Compound & Space group & System & Theory & Remark & Result \\
\hline
Pd2 Si4 Ti1 Zr1 & Pm & +1.5% (001) biaxial strain & PET-OMat-S (machine-learned potential) & - & E$_{strained}$ − E$_{unstrained}$ 3.741 meV atom⁻¹; half-trace of the in-plane stress tensor (compression negative) 2.430 GPa \\
Al1 Mg3 Pd4 & Im$\bar{3}$m & - & EAM (force field) & - & volume per atom 17.4 Å³ per atom \\
Li1 Na2 Sb1 Se4 & I$\bar{4}$ & - & LDA & - & volume per atom 25.3 Å³ per atom \\
Ti6O & P-31m & -3.6% biaxial strain in the (11-20) plane & r2SCAN & doubtful & E$_{strained}$ − E$_{unstrained}$ 33.23 meV atom⁻¹ \\